1. the reaction CHNH* → HCN* + H* on Al-terminated Al3Ta(110): harmonic transition-state theory on r²SCAN+rVV10//rev-vdW-DF2 (remark: the same calculation in rev-vdW-DF2 missed its lab check on barriers) log10(k$_1$/s⁻¹), forward step, T = 200 °C -1.9, log10(k$_1$/s⁻¹), forward step, T = 300 °C 0.7, log10(k$_1$/s⁻¹), forward step, T = 400 °C 2.5, base-10 logarithm of the per-site reverse rate constant in s⁻¹ at 300 °C and unit coverages 4.5
2. bare Ru(0001) surface, ordered monolayer of the thiol C11H22S (R-SH → RS* + ½ H2, R = undec-10-enyl), 3.97 molecules per nm², 1 per cell: rev-vdW-DF2 (remark: this kind of calculation missed its lab check) monolayer thickness d between the uppermost atoms of the uncoated substrate and of the molecules, neglecting H 11.5 Å
3. gas-phase reaction AlH2(CH3CH(CH3)O) → AlH2(CH3CHO) + CH3: r²SCAN+rVV10//PBE0-D3(BJ) (remark: not checked against measurements) Δ$_r$H(298 K) 318.9 kJ/mol
4. gas-phase ion-pair formation e⁻ + HfEtCl2 → HfEtCl⁺ (rearranged) + Cl⁻ + e⁻: r²SCAN-D4//ωB97X-D3(BJ) (remark: not checked against measurements) thermochemical onset at 0 K 8.24 eV
5. terminal O with a dangling bond, attached to one Si, near the interface of SiO$_2$ on Si(001) in model 2, 3.4 Å into the amorphous SiO2 from interface 2, total charge 0, reaction: O-H → bare O + H in a nearby bond: r2SCAN (remark: one path at one site in one model; an end point may not be fully relaxed; not checked against measurements) forward energy barrier 3.52 eV, backward barrier 0.44 eV, ΔE$_{rxn}$ 3.08 eV
6. polar o-HfO$_2$ with 18.8% of the cations replaced by Ce, stress-free, one quasi-random Hf26Ce6O64 cell, uniform polarization reversal through the tetragonal structure: PBEsol (remark: not checked against measurements) ΔE$_{sw}$ (switching barrier) 34.2 meV per formula unit, end-point energy difference of the switching path (final minus initial) at fixed dopant arrangement 1.2 meV per formula unit, half the switched polarization along c 45.1 μC/cm2
7. Zn in place of one Pd atom 3.9 Å below the Pd(100) surface: RPBE on rescaled rev-vdW-DF2 geometries (remark: the same calculation in rev-vdW-DF2 missed its lab check on pure metals) substitution energy of Zn for Pd relative to bulk Zn and bulk Pd -1.47 eV
8. the reaction RhCl(CO)2(g) + 1/3 Al(CH3)3(g) → Rh(s) + 1/3 AlCl3(g) + 1/2 C2H6(g) + 2 CO(g): r²SCAN+rVV10//rev-vdW-DF2 (remark: this method missed its lab check, putting depositions too far uphill) electronic reaction energy ΔE$_r$ -0.87 eV, reaction free energy at 200 °C with each gas at 1 bar -1.67 eV, reaction free energy at 300 °C with each gas at 1 bar -1.82 eV, reaction free energy at 400 °C with each gas at 1 bar -1.97 eV
9. amorphous mixed oxide of indium, gallium and zinc in the atomic proportions 3:1:1, Zn atom (bonded to 4 O; to 5 O without the defect; 2.58 Å from the defect) at an O vacancy holding one H (charge +1; as H on metal; the missing O was bonded to 2 In and 2 Zn; nearest metals Zn at 1.8 Å, In at 2.2 Å, Zn at 2.6 Å, In at 3.1 Å and Ga at 3.1 Å): HSE06 on r²SCAN geometries (remark: such values missed their lab check; a learned potential made the glass) zinc-67 quadrupolar coupling C_Q 11.2 MHz
10. the gas-phase ion-pair formation e⁻ + Ga(NEt2) → Ga⁻ + NEt2⁺ (rearranged) + e⁻: r²SCAN-D4//ωB97X-D3(BJ) (remark: not checked against measurements; an atom's spin-orbit lowering may be too small) thermochemical onset at 0 K 7.81 eV
11. (110) surface of molybdenum with a 2×1 superstructure of oxygen in threefold hollows at half-monolayer coverage, N atom (in H6NSi3; bonded to 3 Si) of reacted trisilylamine (split into H6NSi3 (on Mo and O) and 3 × H (on Mo)), coverage 0.89 per nm²: r²SCAN ΔSCF on r²SCAN+rVV10 geometries (remark: its lab check passed, but had no case like this; other products may be lower) N 1s core-level binding energy relative to E$_F$ (calibrated against one experimental peak) 397.62 eV
12. antipolar orthorhombic Pbca Hf$_{0.5}$Zr$_{0.5}$O$_2$ with a titanium cation fraction of 18.8%, stress-free, one quasi-random Hf13Zr13Ti6O64 cell: r2SCAN (remark: not checked against measurements) total energy difference with respect to the polar Pca2_1 polymorph 2.9 meV per formula unit
13. Fe_2 on clean monoclinic HfO$_2$($\bar{1}$11): r²SCAN+rVV10 (remark: this method missed its lab check; reactions weren't searched for, so a lower one may exist) energy of the surface-bond-breaking configuration relative to the lowest-energy intact configuration -0.02 eV
14. amorphous HfO$_2$ sandwiched between two Ru(0001) electrodes, Hf atom (bonded to 6 O at 2.01 to 2.23 Å; 3.1 Å into the amorphous HfO2 from the electrode's outer plane) in a stack: LAK ΔSCF on r²SCAN geometries (remark: atoms' shifts narrowly missed their lab check; one small model of the interface; the stack has a lower, rebuilt form; the oxide's binding energies are probably too high) E$_B$^F(Hf 4f, solid) − E$_B$^V(Hf 4f, HfF$_4$ gas) -8.90 eV
15. product complex of the gas-phase ligand exchange Ru(C2H5)Cp(CO)2 + AlH(CH3)2 → RuHCp(CO)2 + Al(C2H5)(CH3)2, singlet: PBE0-D3(BJ)//ωB97X-D3(BJ) (remark: not checked against measurements) H(298 K) − ΣH(free reactants, 298 K) -109.6 kJ/mol
16. orthorhombic Lu$_2$Ir$_3$Si$_5$ [No. 72], r2SCAN structure, axes c < a < b: PBEsol Sharvin conductance per unit area through the (001) plane 0.302 ×10¹⁵ S/m², Sharvin conductance per unit area through the (100) plane 0.226 ×10¹⁵ S/m², Sharvin conductance per unit area through the (010) plane 0.245 ×10¹⁵ S/m², Sharvin conductance per unit area through the (110) plane 0.249 ×10¹⁵ S/m², Sharvin conductance per unit area through the (101) plane 0.291 ×10¹⁵ S/m², Sharvin conductance per unit area through the (011) plane 0.287 ×10¹⁵ S/m²
17. 2,2,6,6-tetramethyl-3,5-heptanedione (enol) adsorbed on β-Si3N4(0001) with 6.0 NH2 and 6.0 NH per nm², coverage 0.67 per nm², intact: HSE06-D3//r²SCAN+rVV10 (remark: not checked against measurements) E$_{ads}$ (negative for stable adsorption) -0.78 eV
18. gas-phase dissociation AsH2(NHMe)⁺ → AsH(NHMe)⁺ + H: ωB97M-V//ωB97X-D3(BJ) (remark: not checked against measurements) dissociation energy at 0 K 1.65 eV
19. dissociative electron ionisation of an isolated NiBr(NH$_2$) molecule giving neutral Ni(NH$_2$), Br⁺ and 2 outgoing electrons: B2GP-PLYP-D3(BJ)//ωB97X-D3(BJ) (remark: not checked against measurements; spin-contaminated; an electronic state is unsure) thermochemical onset at 0 K 15.77 eV
20. gas-phase reaction LaCl2(SH) → LaCl2 + SH: a collision-limit estimate on ωB97M(2)//PBE0-D3(BJ) (remark: not checked against measurements) log₁₀ of the upper-bound high-pressure-limit rate coefficient in s⁻¹ at 200 °C -26.1, log₁₀ of the upper-bound high-pressure-limit rate coefficient in s⁻¹ at 300 °C -18.6, log₁₀ of the upper-bound high-pressure-limit rate coefficient in s⁻¹ at 400 °C -13.3
21. reaction Ni(acac)2* → Ni(CH3C(O)CC(CH3)O)(acac)* + H* on Al/Ni-terminated NiAl(110) precovered with 1.8 acac per nm², 1.64 nm² cell, acac: acetylacetonate: optB88-vdW//rev-vdW-DF2 (remark: the same calculation in rev-vdW-DF2 missed its lab check on clean surfaces' barriers; it binds differently on the clean surface) ΔΔE_TS (covered − clean, each vs. gas phase) -0.70 eV
22. fluorine-passivated α-Al$_2$O$_3$(0001) with 15.3 fluorine atoms per nm², reaction Al* + TMEDA(g) → Al(TMEDA)* (TMEDA = tetramethylethylenediamine) at a top Al atom (originally bonded to 3 O and 3 F), 1.37 nm² cell: r²SCAN+rVV10 (remark: not checked against measurements; a state may be metastable) reaction energy for uptake of the ligand -0.46 eV
23. amorphous ternary oxide containing indium and zinc in a mole ratio of 1 to 1, O atom (neighbours Zn at 2.16 Å (which has 4 O), Zn at 2.27 Å (4 O), In at 2.30 Å (5 O), In at 2.35 Å (6 O), In at 2.40 Å (6 O)), defect-free, quenched sample 4, 1 eV broadening, energy scale calibrated to ZnO's measured peak: r²SCAN with a full core hole (remark: not checked against measurements; a learned potential made the glass) O K-edge σ$_{abs}$ at peak 1 of 2 0.88 Mb, X-ray absorption cross-section σ at the 2nd of 2 O K-edge peaks 1.23 Mb
24. pristine NiSi(010) in the Pnma setting with b as the smallest lattice parameter, C atom (bonded to H and 2 C, and to Ni of the surface; one of 2 alike) of intact adsorbed aniline, coverage 0.89 per nm²: PBEsol ΔSCF on r²SCAN+rVV10 geometries (remark: not checked against measurements; the thin slab distorts; the surface is metastable, as it has a lower form) E$_B$(C 1s) + φ(adsorbate-free surface) − E$_B$(C 1s of aniline gas, site bonded to H and 2 C with heavy atoms at 1.39 and 1.39 Å) -0.50 eV